Simulation summary

Q: What does HISS give for an ordinary Si-Si bond with an additional hydrogen atom close to the interface between SiO$_{2}$ and fully relaxed Si$_{0.5}$Ge$_{0.5}$(001) (at a depth of 0.7 Å in the Si$_{0.5}$Ge$_{0.5}$ from interface 2) (remark: one site in one model; the passivant doesn't stay bonded at the defect; the same calculation in HSE06 missed its lab check)?
A: The ε(+1/-1) − E$_{VBM}$, Si$_{0.5}$Ge$_{0.5}$ is 0.77 eV.